Calculated properties

ωB97M-V//ωB97X-D3(BJ) gives gaseous WHF4 (name: tetrafluorohydridotungsten) a W 5d share of the orbital emptied by vertical ionization of 72 %, a F 2p share of the orbital emptied by vertical ionization of 24 %, a share of the orbital emptied by vertical ionization that lies outside the free atoms' occupied shells of 4 % and a root-mean-square radius of the orbital emptied by vertical ionization of 1.3 Å. ωB97M-V//ωB97X-D3(BJ) gives gaseous W(C2Me2)(CO)4 (name: (2-butyne)tetracarbonyltungsten) a W 5d share of the orbital emptied by vertical ionization of 46 %, a C 2p share of the orbital emptied by vertical ionization of 25 %, a O 2p share of the orbital emptied by vertical ionization of 21 %, a share of the orbital emptied by vertical ionization that lies outside the free atoms' occupied shells of 4 % and a root-mean-square radius of the orbital emptied by vertical ionization of 2.0 Å.